Computed values

According to r2SCAN, quasi-harmonic to first order, PmPd4Hg (space group F-43m) has a mean linear thermal expansion at 300 K by r2SCAN of 13.3 10⁻⁶/K, a mean linear thermal expansion from 300 to 1000 K by r2SCAN of 13.7 10⁻⁶/K, a mean Grüneisen parameter at 300 K by r2SCAN of 2.36 and a thermal pressure coefficient at 300 K by r2SCAN of 5.25 MPa/K.